| formula | symmetry | system | observed | method | remark | result |
|---|---|---|---|---|---|---|
| AgH3NBr | P2_1/m | C substituting for N, substitution level 1/12 | - | r²SCAN+D3(BJ) | - | net spin moment of the cell 1 μB; largest spin moment on one atom 0.138 μB |
| Sn3Ge3Si2 | Pm | Al substituting for Sn (next to 3 Ge and 1 Sn), substitution level 1/12 | - | DFT-HSE06 | - | density of states within about 0.4 eV of the Fermi level 0.128 states/eV per atom |
| Ca4Sr4Si3Ge | I4mm | - | - | DFT-PBEsol | - | transverse speed of sound in a polycrystal 2.580 km/s; elastic Debye temperature 273.6 K |
| Fe2CuInSe4 | I-42m | Hg substituting for In, substitution level 1/4 | - | DFT-HSE06 | doubtful | net spin moment of the cell 0.000 μB; largest spin moment on one atom 3.504 μB |
| Ga4NiCa | Pmma | neutral Ga monovacancy (next to 2 Ni), 24-atom host supercell | - | DFT-HSE06 | - | density of states within about 0.4 eV of the Fermi level 0.219 states/eV per atom |
| AuPd2Fe | P4/mmm | (110) slab, 3.9 Å thick film | - | BLYP | doubtful: it includes the strain energy of another functional's geometry | surface energy 1.0 J/m² |
| InTiF5 | Imm2 | (010) surface, 13.4 Å film | - | HSE12 | - | calculated band gap 2.2 eV |
| TaLaBa2O6 | R-3 | Ca substituting for Ta, substitution level 1/4 | - | rSCAN | doubtful: it includes the strain energy of another functional's geometry | substitution energy 9.0 eV |
| 2H-niobium disulphide | - | - | - | DFT-HSE06 | - | density of states within about 0.4 eV of the Fermi level 0.611 states/eV per atom |
| Al2Ag5 | I4/mmm | - | - | DFT-PBEsol | - | density of states within about 0.2 eV of the Fermi level 0.243 states/eV per atom; elastic constant C11 139.6 GPa; elastic constant C12 98.95 GPa; elastic constant C13 116.7 GPa; elastic constant C33 103.7 GPa; elastic constant C44 68.42 GPa |
| Sc6Al2O | Fm-3m | (111) surface, 10.1 Å film | - | DFT-HSE06 | doubtful: it includes the strain energy of another functional's geometry | surface energy 1.3 J/m² |
| AlYN2 | Pna2_1 | (010) slab, 7.0 Å thick film | - | DFT-r2SCAN | - | electron affinity 1.6 eV |
| ZrBi2AgLiO4Se2 | I-4m2 | - | - | DFT-PBEsol | - | volume 16 Å³ per atom |
| Ru3Ir2Ni | P3m1 | - | - | r²SCAN+rVV10 | - | density of states within about 0.2 eV of the Fermi level 1.013 states/eV per atom |
| Pb7STe6 | C2/m | Na substituting for Pb (site 4 of 4), substitution level 1/21 | - | DFT-HSE06 | - | calculated widest gap near the Fermi level 1.152 eV; calculated gap between filled and empty levels 0.000 eV |
| ZnMg2Si | Amm2 | - | - | DFT-PBEsol | - | calculated band gap 0.0 eV |
| Ge3Si2C | P3m1 | neutral Si-on-Ge antisite (next to 1 C), 54-atom host supercell | - | r²SCAN+rVV10 | - | density of states within about 0.4 eV of the Fermi level 0.094 states/eV per atom |
| TiCaGeO5 | C2/c | Cl substituting for O (next to 1 Ge), substitution level 1/20 | - | DFT-HSE06 | - | calculated widest gap near the Fermi level 2.884 eV; calculated gap between filled and empty levels 1.696 eV; net spin moment of the cell 1 μB; largest spin moment on one atom 0.743 μB |
| CdYb2S4 | I4_1/amd | In substituting for Cd, substitution level 1/4 | - | DFT-HSE06 | - | substitution energy -1.5 eV |
| Na4Rb2Cs2SeS3 | I4mm | - | - | BLYP | doubtful: it includes the strain energy of another functional's geometry | energy of mixing from CsRbNa2S2 and CsRbNa2Se2 in the P4mm structure 1.412 meV/atom |
| V2Nb3N5 | P-6m2 | - | - | DFT-HSE06 | - | density of states within about 0.4 eV of the Fermi level 0.070 states/eV per atom |
| HgSe (mercuric selenide) | C2 | - | HgSe (F-43m): density 8.26 g/cm³ (298 K) | rev-vdW-DF2 | - | lattice constant c 9.833 Å; density 8.772 g/cm³ |
| CuInSiTe4 | I-4 | Pb substituting for In, 1 in 5 | - | DFT-r2SCAN | - | substitution energy 1.0 eV |
| ZnCd2Mg2Te5 | Cm | - | - | DFT-r2SCAN | - | lattice constant a 7.877 Å; lattice constant b 4.547 Å; lattice constant c 18.78 Å |